Computed values

compound  symmetry  system  method  remark  result
La₆OsCl₁₁  C2/m, No. 12  -  r2SCAN+rVV10  -  me* (⊥ ab) 47 m_e
IrGaAl  Pnma, No. 62  -  r²SCAN  -  zz component of the Ir electric-field-gradient tensor in its principal axis system -20.6 ×10²¹ V/m²; (Vxx − Vyy)/Vzz at the Ir site 0.05; Ir quadrupolar coupling constant CQ (absolute value) 406 MHz; highest nuclear quadrupole resonance frequency of iridium 203 MHz
MnNiPd₁₄  P4/mmm, No. 123  -  r2SCAN + spin-orbit coupling  -  magnetic anisotropy constant K -0.58 MJ/m³
La₄IrTe₃  Cmmm, No. 65  -  r2SCAN+rVV10  -  B/G ratio 2.07
Sc₂MnCo₃  P6₃/mmc, No. 194  -  r2SCAN + spin-orbit coupling  -  orbital magnetic moment of scandium with spins along c -0.009 Bohr magnetons; orbital magnetic moment of manganese with spins along c 0.004 Bohr magnetons; local orbital moment on Sc for spin quantisation along the a axis -0.011 Bohr magnetons; local orbital moment on Mn for spin quantisation along the a axis 0.019 Bohr magnetons
Ba₃GeO₄  Pmn2₁, No. 31  -  r²SCAN  -  ferroelectric switching barrier (upper bound) 61.6 meV atom⁻¹; upper bound to the double-well depth of the polar distortion 61.6 meV atom⁻¹; upper limit of the intrinsic coercive field 48.8 MV/cm; energy difference ΔE (non-polar reference minus polar structure) 61.6 meV atom⁻¹
SrYAgTe2S  Cmcm  -  HSE06 + spin-orbit coupling  -  S_undoped(600 K) 4 μV K⁻¹
film of LaGaO₃(110) [Pnma] on GeO₂(101̄0) [P3₁21]  -  -  r2SCAN+rVV10  -  interfacial work of separation 1.78 J m⁻²; interface dipole potential step ΔV -1.93 eV
Ca2AlTaO6  P21/c  -  r²SCAN  -  electron polaron effective mass 4.7 m_e
Na3Eu(CO3)3  Ama2  -  r²SCAN  -  Na RMS displacement per axis at 0 K 0.068 angstrom; Eu RMS displacement per axis at 0 K 0.033 angstrom; C RMS displacement per axis at 0 K 0.054 angstrom; O RMS displacement per axis at 0 K 0.066 angstrom
Hf2ZrPt2  P4/mbm  -  r²SCAN  -  zz component of the Pt electric-field-gradient tensor in its principal axis system 38.2 ×10²¹ V/m²; (Vxx − Vyy)/Vzz at the Pt site 0.12
calcium thiocyanate (Ca(SCN)₂)  C2/c, No. 15  at 300 K  r²SCAN  -  phonon thermal conductivity along the a axis 1.3 W m-1 K-1; lattice thermal conductivity along [010] 1.7 W m-1 K-1; c-axis lattice thermal conductivity 2.0 W m-1 K-1
Cu₂ZnSnTe₂Se₂  Fmm2, No. 42  -  r2SCAN+rVV10  -  Sn a-axis RMS displacement at 298 K 0.107 angstrom; rms displacement of Sn along the b axis at 298 K 0.103 angstrom; rms displacement of Sn along c at 298 K 0.102 angstrom; Te a-axis RMS displacement at 298 K 0.112 angstrom; rms displacement of Te along the b axis at 298 K 0.103 angstrom; rms displacement of Te along c at 298 K 0.103 angstrom
amorphous SnO₂  -  Ni_Sn defect, mean over sites  HSE  this method missed its lab check; a learned potential made the glass; only 1 of 6 sites gave a value  vertical transition level (0 → -1) relative to the valence band maximum 2.60 eV; E_CBM − ε_vert(0→-1) -0.18 eV
HfTiAgAu  P4mm, No. 99  -  r²SCAN  -  zz component of the Au electric-field-gradient tensor in its principal axis system -18.7 ×10²¹ V/m²; (Vxx − Vyy)/Vzz at the Au site 0.00
Y₃RhIr₂Sn₃  P6̄2m, No. 189  -  r²SCAN  -  zz component of the Ir electric-field-gradient tensor in its principal axis system 44.8 ×10²¹ V/m²; (Vxx − Vyy)/Vzz at the Ir site 0.00